clean NiSi(010) surface (indexed in Pnma with b as the shortest axis), surface Ni atom (bonded to 4 Si, and to N of the adsorbate; 0.1 Å above the adsorbate-free surface's top heavy atom) beside intact adsorbed benzotriazole, 0.89 nm⁻² coverage
functional: r2SCAN ΔSCF on r2SCAN+rVV10 geometries
remark: its lab check passed, but had no case like this; the thin slab distorts; the surface is metastable, as it has a lower form; its calibration, in a metal, may not carry over
E_B(Ni 2p3/2) (E_F = 0, calibrated to one experimental line): 852.91 eV

clean NiAl(110) slab, surface Ni atom (bonded to 6 Al and 4 Ni, and to C and S of the adsorbate; 0.1 Å below the adsorbate-free surface's top heavy atom) beside intact adsorbed COS, 1.08 nm⁻² coverage
functional: r2SCAN ΔSCF on r2SCAN+rVV10 geometries
remark: its lab check passed, but had no case like this; at best metastable, as a reacted form is lower
E_B(Ni 2p3/2) (E_F = 0, calibrated to one experimental line): 852.58 eV
Ni 2p3/2 core-level shift with respect to the substrate line: -0.29 eV
Ni 2p3/2 initial-state shift vs. the substrate line: -0.23 eV
core-hole screening contribution to the Ni 2p3/2 BE shift relative to the substrate signal: -0.06 eV

gaseous bis(1-dimethylamino-2-methyl-2-propoxo)nickel (Ni(dmamp)2), Ni atom (bonded to 2 O and 2 N), isolated molecule
functional: PBEsol ΔSCF on r2SCAN+rVV10 geometries
remark: its lab check passed, but lacked some of these elements; its calibration, in a metal, may not carry over; functionals disagree widely; less sure for a transition metal in a compound
binding energy E_b of the nickel 2p3/2 level with respect to the vacuum level on a scale anchored to one measured peak: 858.65 eV